Computed values

With r2SCAN-D4//ωB97X-D3(BJ), we obtain for the gas-phase dissociation SnH(OH)2 → Sn(OH)2 + H (remark: not checked against measurements) a bond dissociation energy at 0 K of 1.02 eV.

Calculations on the monocation [Bi(C4H4O6)(H2O)5]⁺ in water solution (distorted pentagonal bipyramidal, singlet, ligand bound by 1 alcohol O and 1 carboxyl O, protonated at alcohol O and carboxyl O; ligand, in any protonation state: L-tartrate) with B3LYP-D4/C-PCM with no outer waters yield an O–H bond length for the most positively charged H of 0.977 Å, a vibrational zero-point energy of 557.1 kJ/mol and a co-ordination number of the bismuth centre of 7.

Calculations on a surface Cu atom (bonded to 9 Cu, and to 2 Si of the adsorbate; 0.1 Å above the adsorbate-free surface's top heavy atom) beside intact adsorbed Si2H6 on clean Cu(111) surface (coverage 1.14 per nm²) with PBEsol ΔSCF on r2SCAN+rVV10 geometries (remark: its lab check passed, but had no case like this; partly dissociated, with a bond stretched by over 18%; at best metastable, as a reacted form is lower) yield an E_B(Cu 2p3/2) (E_F = 0, calibrated to one experimental line) of 933.50 eV and an E_B(Cu 2p3/2) − E_B(substrate Cu 2p3/2) of 0.69 eV.

With r²SCAN, we obtain for low-density amorphous InGaZnO4 (mass density 5.24 g/cm³) containing an H_i defect (mean over sites, Fermi level at the conduction band minimum, against ½H2) (remark: a learned potential made the glass; not checked against measurements; some of its traps are shallow in r2SCAN, and may ionise in a larger cell) an E^f (q = -1) of 0.41 eV.

Calculations on Al on Ge's site in zinc-blende GeSi (F-43m) (ordered model, charge -1, no free-carrier scattering, 1e20 defects/cm³) with PBEsol (partly with r2SCAN force constants) + T-matrix and Boltzmann transport (remark: the same calculation in r2SCAN missed its lab check on dopants that give free carriers; the real, disordered material conducts heat much less well) yield a decrease in the lattice contribution to the thermal conductivity at 300 K of 30 % and an excess thermal resistivity at 300 K of 4.0 m K/kW.

With transition-state theory on r2SCAN+rVV10, we obtain for the reaction Hf(NMe2)4 → HfC8H24N4(H)* (in which the surface's O-H bond parts, with what it took from the surface in brackets; Hf(NMe2)4 = tetrakis(dimethylamido)hafnium) at a full inhibitor layer of 3-hexyne (bound by hexyne + H* → C6H11*; 2.5 per nm²) on amorphous HfO2 with 6.7 OH per nm² (1.19 nm² cell, gas at 10 Pa) (remark: not checked against measurements; one patch of a glass that a learned potential made; with estimated vibrations) a log10 of the frequency factor for reaction of the adsorbed molecule in s⁻¹ at 250 °C of 10.4 and a log k (base 10, k in s⁻¹) for the surface reaction from the adsorbed state at 250 °C of 1.4.

With optB88-vdW//rev-vdW-DF2, we obtain for the reaction Ru(EtCp)2* → Ru(EtCp)* + (EtCp)* on Ru(0001) precovered with 0.6 (EtCp) per nm² (1.59 nm² cell) (remark: the same calculation in rev-vdW-DF2 missed its lab check on clean surfaces' barriers; any barrier to entering the layer is left out; DFT didn't follow the whole path) an apparent activation barrier, referenced to the gas-phase reactant of 0.05 eV.

With LAK on r2SCAN geometries, we obtain for an O atom (bonded to 4 In; 3.69 Å from the defect) at interstitial H (charge -1; as H on metal; nearest metals In at 1.9 Å, In at 2.0 Å, In at 2.4 Å, Ga at 2.7 Å and Ga at 3.2 Å) in amorphous indium gallium oxide with an atomic In:Ga ratio of 2:1 (remark: such values missed their lab check; a learned potential made the glass; usually not the lowest form at this charge) a ¹⁷O QCC (C_Q) of -2.16 MHz.

Calculations on Br/V_C-graphene (one Br atom, single vacancy, free-standing sheet) (where it lands) with HSE06-D3(BJ) on r2SCAN+rVV10 geometries yield a total spin moment M_s of 1 μ_B.

Calculations on a surface Al atom (bonded to 6 Ru and 4 Al, and to Br of the adsorbate; 0.1 Å below the adsorbate-free surface's top heavy atom) beside reacted HBr (split into Br (on Al and Ru) and H (on Ru)) on clean RuAl(110) (coverage 1.00 per nm²) with r2SCAN on r2SCAN+rVV10 geometries (remark: other products may be lower) yield a net Bader charge of the aluminum atom in the ground state of 1.98 e and a Bader charge of Al with the core hole (hole charge included) of 0.61 e.

With GGA-PBEsol, we obtain for polar o-HfO2 with 12.5% of the cations replaced by La and 3.12% of the O sites left vacant as compensation (stress-free, one quasi-random Hf28La4O62 cell) (remark: not checked against measurements) a bulk modulus K (VRH) of 191 GPa and a Hill average of the shear modulus, μ_H of 81 GPa.

With RPBE//rev-vdW-DF2, we obtain for the O-transfer step from adsorbed CCHCCHCHCHCO to the Rh(111) surface, CCHCCHCHCHCO* → CCHCHCHCCHC* + O* an activation energy (E_a) relative to the adsorbed reactant state of 1.65 eV.